the second intermediate in the aqueous cleavage of the Si-N bond of Si(NH2)2(OH)-NHSiH3 (a cluster model of silicon nitride) by HF, 1 further explicit water, etchant at 1 mol/L, associative path; at this point: adduct / ωB97M-V/SMD//B3LYP-D4 / Wiberg bond index (WBI) for the Si-N bond to the departing group: 0.38 / q_IAO(central Si): 1.79 e / partial charge on the leaving nitrogen from intrinsic atomic orbital analysis: -0.94 e / Si–F Wiberg index for the newly created bond: 0.54
amorphous multicomponent oxide with In, Ga and Zn cations in a mole ratio of 2:1:3, O atom (bonded to 2 In and 3 Zn; to 1 In and 3 Zn without the defect; 3.54 Å from the defect) at an O vacancy holding one H (charge +1; as H on metal; the missing O was bonded to 1 Ga and 3 Zn; nearest metals Zn at 1.8 Å, Zn at 2.0 Å, Zn at 2.3 Å, Ga at 2.9 Å and Zn at 3.4 Å) / r²SCAN (remark: such values missed their lab check; a learned potential made the glass) / ¹⁷O quadrupolar coupling constant C_Q: 1.62 MHz / EFG asymmetry parameter η: 0.66
pristine Al(110) after an uptake of 4.4 Cl atoms nm⁻², recoil ejection of AlCl from the surface, kick along the outward normal to the group fragment of 1 Al and 1 Cl as a whole with ligands that it shared with its neighbours, which has 7 Al-Al, 1 Al-Cl and 1 Cl-Al bonds to the surface and whose Al lies 2.12 Å below the highest atom, 0.90 nm² cell at 0 K, one trajectory after a recoil of 3.208 eV / r2SCAN molecular dynamics / force pulling the fragment of 1 Al and 1 Cl back (at 17.05 fs): 2.33 eV/Å / force pulling the fragment of 1 Al and 1 Cl back (at 40.2 fs): 0.85 eV/Å / force pulling the fragment of 1 Al and 1 Cl back (at 64.8 fs): 0.04 eV/Å / force pulling the fragment of 1 Al and 1 Cl back (at 89.43 fs): 0.40 eV/Å / force pulling the fragment of 1 Al and 1 Cl back (at 116.7 fs): 0.54 eV/Å / force pulling the fragment of 1 Al and 1 Cl back (at 147.87 fs): 0.61 eV/Å
clean (110)-oriented GaAs surface, reaction PH3(g) → PH2* + H* (dissociative adsorption; PH2 goes to the Ga atom and H to the N atom) at two bonded surface atoms (bare Ga and bare N), 1.35 nm² simulation cell / r2SCAN+rVV10 (remark: this method missed its lab check on barriers) / transition-state energy relative to the adsorbed state: 0.98 eV / transition state energy with respect to the isolated reactants: 0.14 eV / activation energy of the reverse reaction: 1.77 eV
4H-SiC, silicon-site vanadium neighboring the silicon vacancy, most favourable atomic arrangement for each defect charge / DD-r2SCAN (remark: the spin is unsure; not checked against measurements) / Ω_rel for q = -2 with EF at the valence-band maximum: 4.8 Å^3 / Ω_rel for q = -2 with EF at the conduction-band minimum: 3.8 Å^3 / linear strain dependence of the formation energy under in-plane biaxial tension on (001), defect charge -2, Fermi level pinned at the valence band edge: -146 meV/% / dE_f/dε for uniaxial stress ∥ [100] (ε > 0 in tension, q = -2, EF = E_VBM, min. over orientations): -80 meV/% / maximum strain derivative of the defect formation energy over orientations, uniaxial tension along [100], charge state -2, Fermi level at the VBM: -31 meV/%
V_O defect in the vicinity of the interface between a-Al2O3 and the (001) surface of SnO, 7.6 Å into the SnO from interface 2, site bonded to 4 Sn / TASK (remark: one site in one model; one charge is only metastable; not converged with the cell's size; the same calculation in HSE06 missed its lab check) / (+2/+1) charge transition level above the VBM of SnO: -0.31 eV
cubic CuZn in #221, shear plane (112), shear direction [-1-11], remaining stresses zero / GGA-PBEsol (remark: so low a stress is rough, and there may be a later peak) / true shear stress τ at γ = 1.4%: 0.11 GPa / true shear stress τ at γ = 3.5%: 0.32 GPa / true shear stress τ at γ = 4.4%: 0.38 GPa / true shear stress τ at γ = 5.2%: 0.41 GPa / true shear stress τ at γ = 6.1%: 0.39 GPa / true shear stress τ at γ = 7%: 0.36 GPa
product complex of the gas-phase protonolysis Nb(N(CH3)2)5 + N2H4 → Nb(N(CH3)2)4(NH2NH) + HN(CH3)2, in the singlet electronic state / ωB97X-D3(BJ) / niobium–nitrogen distance for the bond that the reaction cleaves: 2.44 Å / Mayer bond index of the Nb-N bond that the reaction cleaves: 0.35 / hydrogen–nitrogen distance for the bond that the reaction cleaves: 2.26 Å / Mayer bond index of the H-N bond that the reaction cleaves: 0.00 / Nb-N bond distance (bond that forms during the reaction): 2.07 Å / Mayer bond index of the Nb-N bond that the reaction creates: 0.91
V_O near the HfSiO4/Si(001) interface, 7.1 Å into the amorphous HfSiO4 from interface 1, the upper (001) face of Si against HfSiO4, total charge 0, reaction: the O vacancy + H2 → 2 H on its cations / RPBE + transition-state theory with a kT/h prefactor (remark: one path at one site in one model; not checked against measurements) / common logarithm of the forward rate coefficient in s⁻¹, with zero-point correction, at 125 °C: 3.3 / common logarithm of the forward rate coefficient in s⁻¹, with zero-point correction, at 400 °C: 7.5 / log10 of the backward rate constant in s⁻¹, including ZPE correction, at 125 °C: 2.1 / log10 of the backward rate constant in s⁻¹, including ZPE correction, at 400 °C: 6.8
baddeleyite (ZrO2), (Sr_Zr + V_O) complex, charge -2, on the O site with 3 Zr at 2.05 to 2.16 Å, atom: Zr with 6 O at 2.09 to 2.38 Å, 2.0 Å from the defect / r2SCAN ΔSCF (remark: such values missed their lab check, which had only other elements) / ΔBE(Zr 3d) vs. defect-free bulk: -1.44 eV / initial-state term of ΔEB(Zr 3d) (defective minus perfect crystal): -0.76 eV / final-state term of the Zr 3d CLS (referenced to the defect-free bulk): -0.68 eV
hydroxylated α-Al2O3(0001) (15.3 bridging OH/nm²), C atom (in a molecule with no bond to the surface; bonded to 2 H, O and C; one of 3 alike) of intact adsorbed (3-aminopropyl)triethoxysilane, areal coverage of 0.73 per square nanometer / r2SCAN on r2SCAN+rVV10 geometries / ground-state q_Bader(C): 0.48 e / Bader charge on C in the core-hole state, including the charge of the hole: -0.57 e / ΔN_Bader of the adsorbate (core-hole state minus ground state, overestimates charge transfer): 0.06 / initial-state ΔBE(C 1s) range across like atoms (max − min): 0.43 eV
acetic acid adsorbed on bare β-Si3N4(10-10), coverage 0.76 per nm², reacted: split into C2H3O2 (on Si) and H (on N), 1 O-H bond opened / r2SCAN+rVV10 (remark: not checked against measurements; other products may be lower) / adsorption energy with surface reaction, referenced to the gas-phase molecule (exothermic negative): -5.72 eV
(10-10)-oriented GaN whose outermost Ga atoms each carry one NH2 and whose outermost N atoms each carry one H, Cl atom (bonded to Hf; one of 2 alike) of intact adsorbed HfCl4, areal coverage of 1.01 per square nanometer / HSE06 ΔSCF on r2SCAN+rVV10 geometries (remark: not checked against measurements) / Cl 2p3/2 binding energy shift relative to Cl bonded to Hf in gas-phase HfCl4: -3.63 eV
orthorhombic Mo2C in #60, ζ-Fe2N type, a < c < b, tensile σ along [001] only, all other stress components zero / r²SCAN (remark: past the first instability in r2SCAN) / smallest molybdenum–carbon separation at maximum stress between atoms that were neighbours at zero strain: 2.11 Å / longest Mo-C distance at maximum stress among pairs that are neighbours in the undeformed lattice: 2.36 Å
Pt(MeCp)Me3 adsorbed on Si(111), with one CH3 on each top Si atom, molecularly adsorbed at 0.87 per nm² / RPBE-D3//r2SCAN+rVV10 (remark: not checked against measurements) / E_ads (negative for stable adsorption): -0.45 eV
an O vacancy near the interface of amorphous SiO2 on β-Ga2O3(010), 5.3 Å into the β-Ga2O3 from interface 1, at a site bonded to 3 Ga / HSE06 (remark: one site in one model; a metastable level; this method missed its lab check; includes rebonding) / vertical level above valence band of β-Ga2O3 (charge +1 to +2): 1.18 eV / structural relaxation energy after vertical charging, q = +1 to q = +2: 2.05 eV / total mass-weighted displacement, +2/+1: 11.7 amu^½ Å